First-principles data

We ran r2SCAN on the (11-1) surface of NiIr3O6 (P2/m) (ending in O over 2 O) and found that its surface energy is 1.31 J/m2.
When K₂Zn₃(SeO₃)₄(100) (C2/c) (terminated by K over Se) is calculated with r2SCAN, the surface energy is 0.19 J/m2.
When a (011̄2) slab of Rb₂PbCr₂O₈ (rubidium lead chromium oxide) (R3̄m) (terminated by Rb over O and O) is calculated with r2SCAN, the surface energy is 0.31 J/m2.
We ran r2SCAN on erbium monophosphide(110) (Fm3̄m) (terminated by half a plane of ErP over ErP) and found that its surface energy is 1.34 J/m2.
We ran r2SCAN+U on a (010) slab of Sr₂Mn₂O₅ (strontium manganese oxide) (Pbam) (terminated by O over Sr) and found that its surface energy is 1.15 J/m2.
We ran r2SCAN on the (110) surface of IrVO5 (C2/c) (ending in half a plane of O over V, O, half a plane of O and O) and found that its surface energy is 0.86 J/m2.
We ran r2SCAN on the (010) surface of ZnBeSe2 (Pna21) (ending in Se over ZnBe, pattern: 1 of 2 that end so) and found that its surface energy is 0.42 J/m2.
We ran r2SCAN on lead(II) tellurite(110) (P4₁) (terminated by half a plane of Pb₂Te₂ over O) and found that its surface energy is 0.37 J/m2.
We ran r2SCAN on a (010) slab of CaGaO(BO₃) (Ccc2) (terminated by O over Ca) and found that its surface energy is 0.43 J/m2.
When the (100) surface of TaV2O6 (P42/mnm) (ending in 3 O over TaV2) is calculated with r2SCAN, the surface energy is 1.19 J/m2.
We ran r2SCAN on the (10-11) surface of Mn2S3 (R-3) (ending in half a plane of S over half a plane of Mn, half a plane of S and S) and found that its surface energy is 0.52 J/m2.
When iodine dioxide fluoride(101) (P2₁2₁2₁) (terminated by F over O) is calculated with r2SCAN+rVV10, the surface energy is 0.33 J/m2.
We ran r2SCAN on a (101̄1) slab of LuCuO₂ (lutetium copper oxide) (P6₃/mmc) (terminated by half a plane of Lu over O) and found that its surface energy is 1.25 J/m2.
When cobalt sulfoantimonide(001) (Pbca) (terminated by Sb over Co) is calculated with r2SCAN, the surface energy is 0.92 J/m2.
We ran r2SCAN on a (0001) slab of GdZnIn intermetallic (P6₃/mmc) (terminated by half a plane of Gd over ZnIn) and found that its surface energy is 1.16 J/m2.
When K₃CaHP₂O₈(100) (C2/m) (terminated by O over K) is calculated with r2SCAN, the surface energy is 0.77 J/m2.
We ran r2SCAN on ordered Ta₀.₃₇₅Nb₀.₆₂₅(110) (P4/mmm) (terminated by Ta₃Nb₅ over Ta₃Nb₅) and found that its surface energy is 2.33 J/m2.
When the (101) surface of BeZnSn2As4 (I-42m) (ending in half a plane of Zn over As) is calculated with r2SCAN, the surface energy is 1.00 J/m2.
When hcp nickel(0001) (P6₃/mmc) (terminated by Ni over Ni) is calculated with r2SCAN, the surface energy is 2.04 J/m2. As measured, Ni (Fm-3m) has a mean surface energy of 2.28 J/m² (solid-vapor surface).
When the (110) surface of Sc2FeZnC (P4/mmm) (ending in half a plane of Sc over FeZnC) is calculated with r2SCAN, the surface energy is 2.16 J/m2.
When GeVO₄(100) (Cmmm) (terminated by O over GeVO₂) is calculated with r2SCAN+U, the surface energy is 0.83 J/m2.
When ordered Mg₀.₂₅Cd₀.₇₅Te(100) (P4̄3m) (terminated by half a plane of Cd over 2 Te) is calculated with r2SCAN+rVV10, the surface energy is 0.46 J/m2.
We ran r2SCAN on manganese ditelluride(100) (Pnnm) (terminated by Te over Mn) and found that its surface energy is 0.46 J/m2.
When Ba₂UO₂(PO₄)₂(100) (C2/m) (terminated by O over Ba) is calculated with r2SCAN, the surface energy is 0.51 J/m2.
We ran r2SCAN+rVV10 on the (101) surface of BiSbTe (Pnma) (ending in BiTe over Te) and found that its surface energy is 0.37 J/m2.
When Sr₂Ca₂P₂O(101) (I4/mmm) (terminated by half a plane of CaO over Sr) is calculated with r2SCAN, the surface energy is 0.92 J/m2.
When Rb₄Zr₆CCl₁₈(001) (C2/m) (terminated by Rb₂Cl₆ over 3 Zr) is calculated with r2SCAN+rVV10, the surface energy is 0.15 J/m2.
We ran r2SCAN on L12 NbIr₃(100) (terminated by half a plane of Ir over NbIr) and found that its surface energy is 3.50 J/m2.
We ran r2SCAN on a (101̄0) slab of Y₃FeGa₃Ge₂ (yttrium iron gallium germanide) (P6̄2m) (terminated by Y over Ge) and found that its surface energy is 1.21 J/m2.
We ran r2SCAN on B1 zirconium(III) nitride(111) (terminated by half a plane of Zr over N) and found that its surface energy is 2.91 J/m2.
When the (010) surface of PNF2 (Cmc21) (ending in 2 F over P) is calculated with r2SCAN+rVV10, the surface energy is 0.13 J/m2.
We ran r2SCAN on a (100) slab of Al₂HfO₅ (aluminum hafnium oxide) (Cmcm) (terminated by Al₂HfO₅ over Al₂HfO₅) and found that its surface energy is 1.41 J/m2.